DFT results

| Crystal | Space group | System | Functional | Remark | Result | experiment |
|---|---|---|---|---|---|---|
| Co2HfSi2 | I4/mmm | [100], [001] shear strain component = +1.2% | HSE06 | - | DOS within ~0.2 eV of EF 0.285 states/eV per atom; energy difference ΔE with respect to the unstrained lattice 0.793 meV per atom; shearing stress (τ) 1.642 GPa | - |
| Hg5Se3Te2 | C2/m | - | HSEsol | - | computed bandgap 0.00 eV | - |
| Ba2LuPO6 | Fm-3m | -0.8% (001) biaxial strain | HISS+SOC | - | computed minimum direct band gap 7.099 eV; energy difference ΔE with respect to the unstrained lattice 1.754 meV per atom; half-trace of the in-plane stress tensor (compression negative) -2.873 GPa | - |
| Ta2W3Mo4 | P-3m1 | - | WC | doubtful | DOS within ~0.2 eV of EF 0.422 states/eV per atom | - |
| cinnabar CdTe | P3121 | -1.2% biaxial strain in the (10-10) plane | PET-MAD-S 1.6 (machine-learned potential) | - | minimum optical phonon frequency ω_min at the Γ point (imaginary modes negative) 25.10 1/cm | - |
| ZrMoSi2 | Pmm2 | - | HSE06 | - | DOS within ~0.2 eV of EF 0.364 states/eV per atom; average Fermi velocity 6.759 10⁵ m/s | - |
| tetragonal rutile tin dioxide | - | [100], [001] shear strain component = +1.5% | PBEsol on HSE06 bands with spin–orbit coupling | - | mean mobility of electrons over crystal directions at room temperature 375.4 cm2/V·s | unstrained SnO2 (rutile, P42/mnm): electron mobility = 240 cm²/(V s) (single crystal, 300 K, Hall mobility) |
| B7N4P3 | I-4m2 | - | PET-OMAD-S (machine-learned potential) | without LO-TO splitting | highest phonon wavenumber at q = 0 (without LO–TO splitting) 1047 1/cm | - |
| Cu2CdSnTeS3 | Cm | - | PET-OMat-S (machine-learned potential) | - | bulk modulus 56 GPa | - |
| CsKBrI | R3m | uniaxial [0001] strain of +2% | PET-OMat-S (machine-learned potential) | - | energy difference ΔE with respect to the unstrained lattice 0.628 meV per atom; tension-positive uniaxial stress 0.208 GPa | - |
| Na2In4ICl5 | C2/m | - | PET-OMat-S (machine-learned potential) | - | highest Gamma-point phonon wavenumber of the calculated cell 139.4 1/cm | - |
| Sc2SnSb | R-3m | - | mBEEF | - | average volume per atom 25.1 A^3/atom | - |
| Nb4Rh4BiSb3 | P-43m | - | PET-OMat-S (machine-learned potential) | - | Voigt–Reuss–Hill shear modulus 30.70 GPa; Young's modulus (Voigt–Reuss–Hill average) 85.57 GPa; highest Gamma-point phonon wavenumber of the calculated cell 213.0 1/cm; ΔH_mix relative to NbRhSb (F-43m) and NbRhBi (F-43m) -0.362 meV per atom; polycrystalline Poisson's ratio ν (Hill average) 0.394; longitudinal acoustic velocity (polycrystalline average) 4.363 km/s | - |
| BaCaAu2Sb2 | P-3m1 | - | BLYP | doubtful: it includes the strain energy of another functional's geometry | enthalpy of formation -0.90 eV atom⁻¹ | - |
| BeLi2Cl4 | I-42m | - | r2SCAN | without LO-TO splitting | highest phonon wavenumber at q = 0 (without LO–TO splitting) 544 1/cm | - |
| Hf3WC4 | Pm-3m | - | r2SCAN | without LO-TO splitting | highest phonon wavenumber at q = 0 (without LO–TO splitting) 589 1/cm | - |
| MgHg2Zn3Te6 | P3m1 | -3.6% uniaxial strain along [0001], other dimensions held | HSE06 | - | computed minimum direct band gap 1.321 eV; energy difference ΔE with respect to the unstrained lattice 11.07 meV per atom; tension-positive uniaxial stress -3.151 GPa | - |
| TiZrCGe | P-6m2 | - | r2SCAN+SOC | - | computed bandgap 0.00 eV | - |
| BaPtInSn2 | Imm2 | +0.8% (001) biaxial strain | SG4 | - | computed bandgap 0.00 eV | - |
| Li2MgGeSe4 | I-4 | - | r2SCAN | - | mean electronic dielectric constant ε∞ 4.801; zero-frequency electronic refractive index (directional average) 2.191; optical anisotropy Δn (ne − no) 0.073 | - |
| CaPdAl6 | P4/mmm | -1.6% biaxial strain in the (001) plane | r2SCAN | - | average volume per atom 19.0 A^3/atom | - |
| InGaAl3N5 | R3m | - | PBEsol | - | electron effective mass m* 0.23 m_0 | - |
| IrCu3 | I4/mmm | - | HSE03 | - | computed bandgap 0.00 eV | - |
| YPt3B2 | P6/mmm | - | PBEsol | - | bulk modulus 229 GPa | - |
| HfGeO4 (hafnium germanate) | I-4m2 | - | revTPSS | - | enthalpy of formation -2.51 eV atom⁻¹ | - |
| CaZn7O8 | P3m1 | - | rigid-ion Morse (force field) | - | minimum optical phonon frequency ω_min at the Γ point (imaginary modes negative) 89.13 1/cm | - |
| γ-indium monoselenide | R3m | uniaxial [1-100] strain of -3% | GW (G₀W₀@HSE06) | - | computed minimum direct band gap 1.783 eV | unstrained InSe (rhombohedral, R3m): smallest direct gap = 1.35 eV |
| AlN (aluminum nitride) | - | [0001], [1-100] shear strain component = +0.75% | WC | - | computed bandgap 4.19 eV | unstrained AlN (hexagonal, P63mc): band gap = 6.28 eV (0 K) |
| TiMo2AlC2 | P6_3/mmc | - | PBEsol | - | bulk resistivity at room temperature 44.4 μΩ-cm | - |
| AgBTeSe | I2_12_12_1 | - | HSE06 | - | enthalpy of formation -0.02 eV atom⁻¹ | - |
| Pb2Zn2SeSTe2 | Pm | - | PET-MAD-S 1.6 (machine-learned potential) | - | bulk modulus 37 GPa | - |
| L12 NbRh3 | - | - | HSE06 | - | DOS within ~0.2 eV of EF 0.366 states/eV per atom; average Fermi velocity 7.035 10⁵ m/s | - |